Q: What does harmonic transition-state theory on RPBE//rev-vdW-DF2 give for ring opening of adsorbed cyclo[CCH(O)CH<sub>2</sub>CH<sub>2</sub>CCHCH<sub>2</sub>CH] to CCHCH<sub>2</sub>CHCCH<sub>2</sub>CH<sub>2</sub>CHO* on Ir(111)?
A: The log10(k<sub>1</sub>/s⁻¹), forward step, T = 200 °C is 4.9, the log10(k<sub>1</sub>/s⁻¹), forward step, T = 300 °C is 6.5, the log10(k<sub>1</sub>/s⁻¹), forward step, T = 400 °C is 7.6 and the log10 of the reverse rate coefficient in s⁻¹ at 300 °C is 5.3.

Q: What does harmonic transition-state theory on r2SCAN+rVV10//rev-vdW-DF2 give for cleavage of hydrogen from surface-bound NH<sub>2</sub>, with NH and H both staying adsorbed, on CoSi<sub>2</sub>(111) terminated by silicon (remark: the same calculation in rev-vdW-DF2 missed its lab check on barriers)?
A: The log10(k<sub>1</sub>/s⁻¹), forward step, T = 200 °C is -2.1, the log10(k<sub>1</sub>/s⁻¹), forward step, T = 300 °C is 0.6, the log10(k<sub>1</sub>/s⁻¹), forward step, T = 400 °C is 2.5 and the log10(k<sub>rev</sub>/s⁻¹) at 300 °C, per site at unit coverages is 8.1.

Q: What does harmonic transition-state theory on r2SCAN+rVV10//rev-vdW-DF2 give for the bond scission of adsorbed AlHI<sub>2</sub> that gives AlHI* and I* on molybdenum (110) (remark: the same calculation in rev-vdW-DF2 missed its lab check on barriers; a bond is so stretched that an adsorbate may be little more than its pieces)?
A: The log10(k<sub>1</sub>/s⁻¹), forward step, T = 200 °C is 10.0, the log10(k<sub>1</sub>/s⁻¹), forward step, T = 300 °C is 10.4 and the log10(k<sub>1</sub>/s⁻¹), forward step, T = 400 °C is 10.7.

Q: What does harmonic transition-state theory on rev-vdW-DF2 give for the reaction SiH3SiH* → SiH3* + SiH* on Si-terminated NbSi2(10-12) (remark: this method missed its lab check on barriers)?
A: The log10(k<sub>1</sub>/s⁻¹), forward step, T = 200 °C is 7.0, the log10(k<sub>1</sub>/s⁻¹), forward step, T = 300 °C is 8.0, the log10(k<sub>1</sub>/s⁻¹), forward step, T = 400 °C is 8.7 and the log10(k<sub>rev</sub>/s⁻¹) at 300 °C, per site at unit coverages is 4.9.